Simulation summary

PaIr3 intermetallic (space group Pm-3m, #221) by DFT (r2SCAN) -> mass per unit volume 20.00 g cm⁻³, decomposition energy ΔEd (compound minus competing phases) -222 meV atom⁻¹, E_coh per atom 7.83 eV/atom, DOS at the Fermi level 0.42 per eV per atom
body-centered cubic W by DFT (r2SCAN) -> mass per unit volume 19.19 g cm⁻³, decomposition energy ΔEd (compound minus competing phases) -1 meV atom⁻¹, E_coh per atom 7.97 eV/atom, DOS at the Fermi level 0.38 per eV per atom; vs experiment: density = 19.3 g/cm³ (bcc, wire), cohesive energy = 851 kJ/mol (atomisation enthalpy)
TiSiS (space group P4/nmm, #129) by DFT (r2SCAN) -> mass per unit volume 4.02 g cm⁻³, decomposition energy ΔEd (compound minus competing phases) 40 meV atom⁻¹, E_coh per atom 5.17 eV/atom, DOS at the Fermi level 0.22 per eV per atom
α-PbSnF4 (space group P4/nmm) by DFT (r2SCAN) -> mass per unit volume 6.84 g cm⁻³, E_coh per atom 4.09 eV/atom; vs experiment: density = 6.57 g/cm³ (tetragonal, X-ray density)
Ca(NH2)2 (space group I-42d, #122) by DFT (r2SCAN) -> mass per unit volume 1.31 g cm⁻³, decomposition energy ΔEd (compound minus competing phases) 74 meV atom⁻¹, E_coh per atom 3.61 eV/atom; vs experiment: Ca(NH2)2 (anatase type, I41/amd): density = 1.74 g/cm³ (pycnometry)
Zr2CSb2 (space group R-3m, #166) by DFT (r2SCAN) -> mass per unit volume 6.54 g cm⁻³, E_coh per atom 5.50 eV/atom, DOS at the Fermi level 0.284 per eV per atom
La6ThO10(O2) (space group C2/m, #12) by DFT (r2SCAN) -> mass per unit volume 6.99 g cm⁻³, decomposition energy ΔEd (compound minus competing phases) 21 meV atom⁻¹, E_coh per atom 6.92 eV/atom
Ga2CrGeO8 (space group Amm2, #38) by DFT (r2SCAN) -> mass per unit volume 4.82 g cm⁻³, E_coh per atom 4.79 eV/atom
CdAl2SiSe6 (space group C2, #5) by r²SCAN+rVV10 -> mass per unit volume 4.38 g cm⁻³, E_coh per atom 3.78 eV/atom
KCl3 (space group Pbcn) by r²SCAN+rVV10 -> mass per unit volume 2.12 g cm⁻³, E_coh per atom 2.48 eV/atom
CaAc2PtGe2 (calcium actinium platinum germanide) (space group Pnma, #62), without spin polarization by DFT (r2SCAN) -> mass per unit volume 8.14 g cm⁻³, E_coh per atom 4.68 eV/atom
Th5O6Se4 (space group I4/mmm, #139) by DFT (r2SCAN) -> mass per unit volume 9.51 g cm⁻³, decomposition energy ΔEd (compound minus competing phases) 3 meV atom⁻¹, E_coh per atom 7.19 eV/atom